* Au₃CsTe₂ [P-3m1, #164]: r²SCAN net magnetization 0.00 μ_B/atom
* barium titanium germanate (Ba₂TiGe₂O₈) [P4bm, #100]: r2SCAN+rVV10 G-modulus 19 GPa, Young's modulus of elasticity 53 GPa
* AlInCl₄ [Pnma, #62]: r2SCAN+rVV10 net magnetization 0.00 μ_B/atom
* ZnCu₅Mn₂ [P4/mmm, #123]: r²SCAN largest local moment 3.84 μB, μ_0M_s 0.93 T, magnitude of the spin polarization at the Fermi level 30 %, energy advantage of parallel spin alignment over the best alternative arrangement 16 meV per magnetic atom
* SrBaAsI [R3m, #160]: r²SCAN crystallographic density Dx 4.53 g/cm3, energy relative to competing phases 6 meV atom⁻¹, cohesive energy 3.72 eV/atom
* Hf2Ni2Sn [P63/mmc]: r²SCAN calculated electronic band gap 0.00 eV
* Hf₂Sr₂BaO₇ [I4/mmm, #139]: PBE0 calculated smallest valence-to-conduction band separation at the same k-point 6.13 eV, crystallographic density Dx 7.22 g/cm3, energy relative to competing phases 12 meV atom⁻¹
* Ta₆Mn₃O₁₁ [P-3m1, #164]: r²SCAN crystallographic density Dx 9.74 g/cm3, energy relative to competing phases 41 meV atom⁻¹, cohesive energy 6.80 eV/atom
* SnCo₄Zr₃ [R-3m, #166]: r²SCAN crystallographic density Dx 8.13 g/cm3, energy relative to competing phases -2 meV atom⁻¹, cohesive energy 5.26 eV/atom, DOS at the Fermi level 0.23 per eV per atom
* CrMoO4 [C2/m]: GGA-PBE largest local moment 2.12 μB, μ_0M_s 0.00 T, energy advantage of parallel spin alignment over the best alternative arrangement -73 meV per magnetic atom
* La3SmAl2 [Pmc21]: GGA-PBEsol f → unoccupied band transition energy within Hubbard-I 5.4 eV
* SnIr₂BaGe [P4/nmm, #129]: r²SCAN K0 68 GPa